Simulation summary

With r2SCAN, we obtain for Ni2AuIn in P4/mmm (remark: doubtful) an electrical resistivity at 300 K of 11.8 μΩ cm.